Crystal; Symmetry; System; Method; Remark; Result
tetragonal Nb2Ir2In; P4/mbm; (100) surface, 11.5 Å thick; LDA; -; near-Fermi-level density of states (DOS, window half-width ≈ 0.2 eV) 0.832 states/eV per atom
monoclinic RbFeSe2; C2/c; P replacing Se, substituted fraction x = 1/16; r²SCAN+rVV10; doubtful: it includes the strain energy of another functional's geometry; substitution energy 1.97 eV
monoclinic Co2PdNi3; C2/m; (100) surface, 8.2 Å thick; r2SCAN; -; "near-Fermi-level density of states (DOS, window half-width ≈ 0.2 eV) 0.997 states/eV per atom; near-EF spin polarization -68.02 %; maximum atom-resolved spin moment 2.081 Bohr magnetons"
rhombohedral BaRhPt2Ga4; R-3m; Pd replacing Rh, substituted fraction x = 1/4; HSE06; -; substitution energy 0.11 eV